Computed values

compound  symmetry  method  result
Ca2Ru3RhSi4  P-4m2  DFT (r2SCAN)  states at the Fermi level per eV per atom of its element (Ca 3d) 0.40; states at the Fermi level per eV per atom of its element (Ru 4d) 0.60; states at the Fermi level per eV per atom of its element (Rh 4d) 0.26; states at the Fermi level per eV per atom of its element (Si 3p) 0.24
Fe2GePd6  Fmmm  DFT (r2SCAN)  states at the Fermi level per eV per atom of its element (Fe 3d) 0.65; states at the Fermi level per eV per atom of its element (Pd 4d) 0.25; states at the Fermi level per eV per atom of its element (Ge 4s) 0.061; states at the Fermi level per eV per atom of its element (Ge 4p) 0.41
Er3P4Pd7  C2/m  DFT (r2SCAN)  states at the Fermi level per eV per atom of its element (Er 5d) 0.42; states at the Fermi level per eV per atom of its element (Pd 4d) 0.49; states at the Fermi level per eV per atom of its element (P 3p) 0.61
AgAlGa  I4mm  DFT (r2SCAN)  states at the Fermi level per eV per atom of its element (Ag 4d) 0.065; states at the Fermi level per eV per atom of its element (Ga 4s) 0.13; states at the Fermi level per eV per atom of its element (Ga 4p) 0.31; states at the Fermi level per eV per atom of its element (Al 3p) 0.28
Fe5ZnGa2  I4/mmm  DFT (r2SCAN)  states at the Fermi level per eV per atom of its element (Fe 3d) 0.49; states at the Fermi level per eV per atom of its element (Zn 3d) 0.011; states at the Fermi level per eV per atom of its element (Ga 4s) 0.028; states at the Fermi level per eV per atom of its element (Ga 4p) 0.27
Ca4PdAu3  I4/mmm  DFT (r2SCAN)  states at the Fermi level per eV per atom of its element (Ca 3d) 0.64; states at the Fermi level per eV per atom of its element (Pd 4d) 0.10; states at the Fermi level per eV per atom of its element (Au 5d) 0.042
Al2Au2U  P4/nmm  DFT (r2SCAN)  states at the Fermi level per eV per atom of its element (U 6d) 0.88; states at the Fermi level per eV per atom of its element (U 5f) 1.09; states at the Fermi level per eV per atom of its element (Au 5d) 0.095; states at the Fermi level per eV per atom of its element (Al 3p) 0.34
Au4CaGa2In  R-3m  DFT (r2SCAN)  states at the Fermi level per eV per atom of its element (Ca 3d) 0.32; states at the Fermi level per eV per atom of its element (Au 5d) 0.076; states at the Fermi level per eV per atom of its element (In 5s) 0.11; states at the Fermi level per eV per atom of its element (In 5p) 0.52; states at the Fermi level per eV per atom of its element (Ga 4s) 0.087; states at the Fermi level per eV per atom of its element (Ga 4p) 0.46
Ag4Ga  I4/m  DFT (r2SCAN)  states at the Fermi level per eV per atom of its element (Ag 4d) 0.046; states at the Fermi level per eV per atom of its element (Ga 4s) 0.12; states at the Fermi level per eV per atom of its element (Ga 4p) 0.51
Au6InPd  P-6m2  DFT (r2SCAN)  states at the Fermi level per eV per atom of its element (Pd 4d) 0.37; states at the Fermi level per eV per atom of its element (Au 5d) 0.092; states at the Fermi level per eV per atom of its element (In 5s) 0.15; states at the Fermi level per eV per atom of its element (In 5p) 0.40
Ag6Pt5  C2/m  DFT (r2SCAN)  states at the Fermi level per eV per atom of its element (Pt 5d) 0.84; states at the Fermi level per eV per atom of its element (Ag 4d) 0.062
RbCu2SnF8  P-1  r2SCAN+U  states at the Fermi level per eV per atom of its element (Cu 3d) 1.37; states at the Fermi level per eV per atom of its element (Sn 5s) 0.026; states at the Fermi level per eV per atom of its element (Sn 5p) 0.008; states at the Fermi level per eV per atom of its element (F 2p) 0.060
LaPd2Zn  R-3m  DFT (r2SCAN)  states at the Fermi level per eV per atom of its element (La 5d) 0.71; states at the Fermi level per eV per atom of its element (La 4f) 0.072; states at the Fermi level per eV per atom of its element (Pd 4d) 0.15; states at the Fermi level per eV per atom of its element (Zn 3d) 0.012
RuSSn  P21/c  DFT (r2SCAN)  states at the Fermi level per eV per atom of its element (Sn 5s) 0.026; states at the Fermi level per eV per atom of its element (Sn 5p) 0.30; states at the Fermi level per eV per atom of its element (Ru 4d) 0.63; states at the Fermi level per eV per atom of its element (S 3p) 0.25
CoGe4Pt3  Pm  DFT (r2SCAN)  states at the Fermi level per eV per atom of its element (Co 3d) 0.48; states at the Fermi level per eV per atom of its element (Pt 5d) 0.16; states at the Fermi level per eV per atom of its element (Ge 4s) 0.048; states at the Fermi level per eV per atom of its element (Ge 4p) 0.15
Ba2Cu3PdSn4  P-4m2  DFT (r2SCAN)  states at the Fermi level per eV per atom of its element (Ba 5d) 0.55; states at the Fermi level per eV per atom of its element (Pd 4d) 0.30; states at the Fermi level per eV per atom of its element (Cu 3d) 0.12; states at the Fermi level per eV per atom of its element (Sn 5s) 0.058; states at the Fermi level per eV per atom of its element (Sn 5p) 0.56
MgOSc2Ti  P4/mmm  DFT (r2SCAN)  states at the Fermi level per eV per atom of its element (Sc 3d) 0.47; states at the Fermi level per eV per atom of its element (Ti 3d) 0.72; states at the Fermi level per eV per atom of its element (O 2p) 0.023
TiFe6Ga  Cmmm  DFT (r2SCAN)  states at the Fermi level per eV per atom of its element (Ti 3d) 0.28; states at the Fermi level per eV per atom of its element (Fe 3d) 0.35; states at the Fermi level per eV per atom of its element (Ga 4s) 0.038; states at the Fermi level per eV per atom of its element (Ga 4p) 0.30
AsNi8Si2  C2/m  DFT (r2SCAN)  states at the Fermi level per eV per atom of its element (Ni 3d) 0.60; states at the Fermi level per eV per atom of its element (Si 3p) 0.28; states at the Fermi level per eV per atom of its element (As 4s) 0.057; states at the Fermi level per eV per atom of its element (As 4p) 0.32
Bi2Mg6Ni  P-62m  DFT (r2SCAN)  states at the Fermi level per eV per atom of its element (Ni 3d) 0.13; states at the Fermi level per eV per atom of its element (Bi 6s) 0.008; states at the Fermi level per eV per atom of its element (Bi 6p) 0.25
CaFe2Ga  Pmma  DFT (r2SCAN)  states at the Fermi level per eV per atom of its element (Ca 3d) 0.26; states at the Fermi level per eV per atom of its element (Fe 3d) 0.72; states at the Fermi level per eV per atom of its element (Ga 4s) 0.041; states at the Fermi level per eV per atom of its element (Ga 4p) 0.41
Sc2RhGa8  P4/mmm  DFT (r2SCAN)  states at the Fermi level per eV per atom of its element (Sc 3d) 0.45; states at the Fermi level per eV per atom of its element (Rh 4d) 0.32; states at the Fermi level per eV per atom of its element (Ga 4s) 0.064; states at the Fermi level per eV per atom of its element (Ga 4p) 0.20
CuGaGeTi  P4/nmm  DFT (r2SCAN)  states at the Fermi level per eV per atom of its element (Ti 3d) 1.31; states at the Fermi level per eV per atom of its element (Cu 3d) 0.14; states at the Fermi level per eV per atom of its element (Ga 4s) 0.033; states at the Fermi level per eV per atom of its element (Ga 4p) 0.29; states at the Fermi level per eV per atom of its element (Ge 4s) 0.037; states at the Fermi level per eV per atom of its element (Ge 4p) 0.15
Pt8Cu2Sb  C2/m  DFT (r2SCAN)  states at the Fermi level per eV per atom of its element (Pt 5d) 0.91; states at the Fermi level per eV per atom of its element (Cu 3d) 0.22; states at the Fermi level per eV per atom of its element (Sb 5s) 0.11; states at the Fermi level per eV per atom of its element (Sb 5p) 0.25